{"compound": "InGa2Al5N8", "space_group": "C222", "method": "HSE", "calculated widest gap near the Fermi level [eV]": 3.759, "calculated gap between filled and empty levels [eV]": 3.759}
{"compound": "YRh2Sn", "space_group": "P6_3/mmc", "system": "point defect Sb_Sn, site fraction 1/8", "method": "BEEF-vdW", "remark": "doubtful: it includes the strain energy of another functional's geometry", "substitution energy [eV]": -0.23}
{"compound": "Pb2CdSSe2", "space_group": "I4mm", "system": "point defect S_Cd^0, 30-atom supercell, referenced to the pure elements", "method": "MS-B86bl", "remark": "doubtful: it includes the strain energy of another functional's geometry", "formation energy [eV]": 2.58}
{"compound": "Ba6IrPt(11-20) surface", "space_group": "R-3", "system": "7.6 Å thick film", "method": "r²SCAN", "surface energy [J/m²]": 0.45}
{"compound": "TaWMo(110) surface", "space_group": "I4mm", "system": "13.5 Å thick film", "method": "HSE", "density of states within about 0.2 eV of the Fermi level [states/eV per atom]": 0.499}
{"compound": "PbSn3Te4", "space_group": "Cmmm", "system": "point defect Cu_Sn (site 1 of 2), site fraction 1/12", "method": "r²SCAN+rVV10", "remark": "doubtful: it includes the strain energy of another functional's geometry", "substitution energy [eV]": 0.90}
{"compound": "MgNiO3", "space_group": "R-3", "system": "point defect H_i^0, supercell of 40 atoms", "method": "r²SCAN", "net spin moment of the cell [μB]": 1, "largest spin moment on one atom [μB]": 0.850}
{"compound": "Ti3TaN", "space_group": "Pm-3m", "method": "GGA-PBEsol", "density of states within about 0.4 eV of the Fermi level [states/eV per atom]": 0.655}